First-principles data

With DD-PBE0 on HSE06 geometries, we obtain for Cr on La's site in hexagonal La2O3 (space group P-3m1) (charge 0, spin 3/2, about Cs symmetry, nucleus: La with 7 O at 2.36 to 2.80 Å, 3.97 Å from the atom with the most spin, mean of 2 alike) a spin density integrated over the atom's Voronoi cell of 0.005 electrons.
Calculations on a Mn_Si center in sinoite (N2OSi2) (charge +1, spin 1, about C1 symmetry, nucleus: Si with 1 O at 1.61 Å and 3 N at 1.71 to 1.77 Å, 3.07 Å from the atom with the most spin, mean of 2 alike) with r2SCAN on HSE06 geometries yield a spin density integrated over the atom's Voronoi cell of 0.010 electrons.
With DD-PBE0 on HSE06 geometries, we obtain for the (C_O–W_Hf) defect complex in monoclinic HfO2 (space group P2_1/c, No. 14) (charge +1, spin 1/2, on the O site with 4 Hf at a mean 2.20 Å, about C1 symmetry, nucleus: Hf with 6 O at 2.03 to 2.23 Å and 1 C at 2.44 Å, 2.44 Å from the atom with the most spin) (remark: this charge is never the stable one) a spin density integrated over the atom's Voronoi cell of 0.047 electrons.
With DD-PBE0 on HSE06 geometries, we obtain for the (N_C–S_C) defect complex in 4H-CSi (4H polytype, charge 0, spin 1/2, on the hexagonal site of C and the quasi-cubic site of C, about Cs symmetry, nucleus: Si with 3 C at 1.84 Å and 1 S at 2.33 Å, with the most spin) (remark: probably depends on the cell's size) a spin density integrated over the atom's Voronoi cell of 0.219 electrons.
Calculations on a Re_C center in C (space group Fd-3m, No. 227) (charge 0, spin 1/2, about D2d symmetry, nucleus: C with 3 C at 1.51 Å and 1 Re at 1.85 Å, 1.85 Å from the atom with the most spin, mean of 4 alike) with r2SCAN on HSE06 geometries yield a spin density integrated over the atom's Voronoi cell of 0.017 electrons.
Calculations on C on As's site next to a vacancy of As in zinc-blende GaAs (space group F-43m) (charge -1, spin 1/2, about C1 symmetry, nucleus: Ga with 3 As at 2.50 to 2.65 Å and 1 Ga at 2.84 Å, 3.51 Å from the atom with the most spin) with HSE06 (remark: this charge is never the stable one) yield a spin density integrated over the atom's Voronoi cell of 0.045 electrons, an atomic s spin population ρ_s (PAW sphere) of 0.012 electrons, a p-projected spin magnetization within the atom's PAW sphere of 0.008 electrons and a d-orbital spin population in the atom's PAW sphere of 0.008 electrons.
Calculations on a Mn_Si center in zinc-blende GeSi (an ordered alloy, charge 0, spin 3/2, about C3v symmetry, nucleus: Ge with 3 Si at 2.38 Å and 1 Mn at 2.45 Å, 2.45 Å from the atom with the most spin) with HSE06 (remark: may be spin-contaminated; sensitive to the k-mesh) yield a spin density integrated over the atom's Voronoi cell of -0.005 electrons, an atomic s spin population ρ_s (PAW sphere) of -0.006 electrons, a p-projected spin magnetization within the atom's PAW sphere of -0.027 electrons and a d-orbital spin population in the atom's PAW sphere of 0.004 electrons.
With r2SCAN on HSE06 geometries, we obtain for the (F_O–F_O) defect complex in hafnon (HfO4Si) (charge +1, spin 1/2, about C2 symmetry, nucleus: Hf with 8 O at 2.11 to 2.27 Å, 3.66 Å from the atom with the most spin, mean of 2 alike) (remark: this charge is never the stable one) a spin density integrated over the atom's Voronoi cell of 0.005 electrons.
Calculations on the (Cd_Ga–H_i) defect complex in GaP (charge -1, spin 1/2, about C3v symmetry, nucleus: Ga with 4 P at 2.35 to 2.37 Å and 1 H at 2.57 Å, 2.57 Å from the atom with the most spin, mean of 3 alike) with r2SCAN on HSE06 geometries (remark: this charge is never the stable one) yield a spin density integrated over the atom's Voronoi cell of 0.048 electrons.
With r2SCAN on HSE06 geometries, we obtain for the (Si_In–V_P) defect complex in InP (charge +1, spin 1/2, about Cs symmetry, nucleus: P with 4 In at 2.55 to 2.57 Å, 6.28 Å from the atom with the most spin, mean of 2 alike) a spin density integrated over the atom's Voronoi cell of 0.020 electrons.
Calculations on the (Ga_Ge–N_Ge) defect complex in Ge (at the measured lattice, charge -1, spin 1/2, about C3v symmetry, nucleus: Ge with 4 Ge at 2.44 to 2.50 Å, 2.5 Å from the atom with the most spin, mean of 6 alike) with r2SCAN on HSE06 geometries (remark: the cell is far too small for this state; sensitive to the k-mesh) yield a spin density integrated over the atom's Voronoi cell of 0.020 electrons.
With PBEsol on HSE06 geometries, we obtain for a Mn_Ti center in rutile (O2Ti) (charge -1, spin 2, about D2h symmetry, nucleus: Ti with 6 O at 1.89 to 2.00 Å, 2.9 Å from the atom with the most spin, mean of 2 alike) a spin density integrated over the atom's Voronoi cell of 0.037 electrons.